Calculated properties

r2SCAN+SOC gives Ti3Mo3Al2(10-10) [R32] (6.1 Å thick film) (remark: doubtful: it includes the strain energy of another functional's geometry) a surface energy of 2.37 J m⁻².
r2SCAN+SOC gives YRh3P(100) [I4mm] (7.9 Å thick film) (remark: doubtful: it includes the strain energy of another functional's geometry) a surface energy of 1.79 J m⁻².
DFT-LDA predicts that LaCoPdP2(110) [P4/nmm] (6.2 Å thick film) (remark: doubtful: it includes the strain energy of another functional's geometry) has a surface energy of 1.57 J m⁻².
DFT (PBEsol) predicts that the (010) surface of PbCd3S4 [Cm] (8.4 Å film) has a surface energy of 0.35 J m⁻².
DFT (r2SCAN) predicts that ordered Hf0.4Zr0.4Ti0.2N(110) [I4mm] (6.7 Å thick film) has a surface energy of 1.53 J m⁻².
DFT (r2SCAN) gives AgIn(100) [P21/m] (9.7 Å thick film) (remark: doubtful: it includes the strain energy of another functional's geometry) a surface energy of 0.52 J m⁻².
PET-OMat-S (machine-learned potential) predicts that Ru3PtNi2(100) [Pmma] (3.7 Å thick film) has a surface energy of 2.28 J m⁻².
DFT (PBEsol) predicts that the (010) surface of NaSO2Br [P21/m] (8.2 Å film) has a surface energy of 0.12 J m⁻².
DFT (PBEsol) gives the (001) surface of Sc4FeBi [C2/c] (7.7 Å film) a surface energy of 1.41 J m⁻².
DFT (r2SCAN) gives the (100) surface of Li2ZrO3 [Cmmm] (8.4 Å film) a surface energy of 0.94 J m⁻².
BEEF-vdW predicts that ScCuSe2(100) [C2/m] (12.5 Å thick film) (remark: doubtful: it includes the strain energy of another functional's geometry) has a surface energy of 0.33 J m⁻².
MACE-MPA-0 (machine-learned potential) predicts that MnCu3Al6(11-20) [P3m1] (4.1 Å thick film) has a surface energy of 1.16 J m⁻².